Simulation summary

[PBE] W4Nb3 in C2/m, No. 12: density of states within about 0.2 eV of the Fermi energy = 0.489 states/eV per atom
[PBEsol] epsilon-Ti2N: density of states within about 0.2 eV of the Fermi energy = 0.476 states/eV per atom
[PBEsol+SOC] body-centered cubic Rb: density of states within about 0.2 eV of the Fermi energy = 0.890 states/eV per atom, mean Fermi speed = 7.305 10⁵ m/s
[MS2] TiMoRu2 in P4/mmm, No. 123: density of states within about 0.2 eV of the Fermi energy = 0.685 states/eV per atom, mean Fermi speed = 4.632 10⁵ m/s